Calculated properties

PBEsol (partly with r2SCAN force constants) + T-matrix and Boltzmann transport predicts that a tantalum dopant on a carbon site in 4H-carborundum (4H structure, tantalum relaxes away from the quasi-cubic carbon site to resemble an interstitial next to a vacancy, net charge +3, 1 × 10^20 defects/cm^3, ignoring scattering by free carriers, mean over all directions) (remark: the same calculation in r2SCAN missed its lab check on dopants that give free carriers; the defect's scattering is probably a little low; from a small supercell, whose images affect the defect strongly) has a lattice thermal conductivity at 300 K (free paths limited by boundaries to 20 nm) of 18.6 W/(m K), a lattice thermal conductivity at 300 K (free paths limited by boundaries to 100 nm) of 30.7 W/(m K) and a lattice thermal conductivity at 300 K (free paths limited by boundaries to 1000 nm) of 42.5 W/(m K). HSE06 (partly with r2SCAN force constants) + T-matrix and Boltzmann transport predicts that a hafnium dopant on a silicon site in β-trisilicon tetranitride (direction-averaged, q = -2, n_def = 1e20 cm⁻³, carrier-phonon scattering not included) (remark: the same calculation in r2SCAN missed its lab check on dopants that give free carriers; this method makes the pure crystal's conductivity far too high) has a lattice thermal conductivity at 300 K (with only the defect's mass change) of 69.1 W/(m K).